the reaction CH3CH(CH3)OH* → CH3CH(CH2)OH* + H* on Ru(0001) precovered with 2.0 CH2CHCHCH2 per nm², 1.02 nm² cell / rev-vdW-DF2 / dTS(C-H), breaking bond: 1.49 Å / imaginary frequency of the transition state (magnitude, rigid slab): 953 1/cm / net adsorbate charge at the transition state from Bader analysis: -0.19 e / E_ZPE(TS) − E_ZPE(IS): -0.16 eV
reaction of adsorbed cyclo[C(CHO)CHCHCHCH] with adsorbed O to adsorbed cyclo[C(CO)CHCHCHCH] and OH on Rh(100) / rev-vdW-DF2 / dTS(C-H), breaking bond: 1.42 Å / r(H···O) of the newly forming bond in the transition structure: 1.19 Å / imaginary frequency of the transition state (magnitude, rigid slab): 1331 1/cm / net adsorbate charge at the transition state from Bader analysis: -1.08 e / E_ZPE(TS) − E_ZPE(IS): -0.12 eV
reaction Ir(C2H4)2(acac)* → Ir(CH3C(O)CC(CH3)O)(C2H4)2* + H* on Ir(211) precovered with 1.6 acac per nm², 1.82 nm² cell, acac: acetylacetonate / rev-vdW-DF2 (remark: the layer has a lower arrangement that the search missed; the layer rearranges into a higher form than its reference, and a lower one may exist; the search may have missed a lower arrangement of the layer) / dTS(C-H), breaking bond: 1.53 Å / imaginary frequency of the transition state (magnitude, rigid slab): 808 1/cm / net adsorbate charge at the transition state from Bader analysis: -0.12 e / E_ZPE(TS) − E_ZPE(IS): -0.17 eV